Computed values

NaNbN2 [No. 166]
functional: DFT (r2SCAN)
shear modulus: 103 GPa
Young's modulus: 249 GPa

In4AsTe3 [No. 139]
functional: r2SCAN+rVV10
magnetic moment: 0.00 μB per atom

warwickite MgGaO(BO3)
functional: r2SCAN, Reuss's bound at 300 K
Reuss bulk modulus at 300 K by r2SCAN: 152.6 GPa

Ag3NSeO3 (11-20) [No. 161]
functional: DFT (r2SCAN)
surface energy: 0.48 J/m²

MnFe3Al4 [P4/mmm]
functional: DFT (r2SCAN)
density: 5.25 g/cm³
energy above competing phases: -11 meV/atom
cohesive energy: 4.23 eV/atom
states at Fermi level: 0.32 per eV per atom

ScAlO3 perovskite
functional: r2SCAN+rVV10
bulk modulus: 233 GPa
experimental value: bulk modulus = 218 GPa (orthorhombic perovskite, 298 K)

Li2Ga2TeSe3 [No. 5]
functional: DFT (r2SCAN)
magnetic moment: 0.00 μB per atom

LaAuO2 [No. 194]
functional: hybrid DFT (HSE06)
volume: 19.3 Å³ per atom

2H-WS2, W-site Co (Co(W))
functional: r2SCAN+rVV10, against HSE06's band edges
defect's acceptor level, above the valence-band top: 0.72 eV
defect's deepest level, from the nearer band edge: 0.72 eV

Hf3Tc2Au [No. 123]
functional: DFT (r2SCAN)
computed band gap: 0.00 eV

SmPd3Se4 (2 1 1) [No. 223]
functional: DFT (r2SCAN)
remark: on (211), nearest to Pd
energy of CH4's fragments side by side in r2SCAN: 0.59 eV

MnVO4 [Imma], (001) surface, on: anion, u: Mn 3.5
functional: r2SCAN+U with 3.5 eV on Mn
adsorption energy of H on an anion: -0.96 eV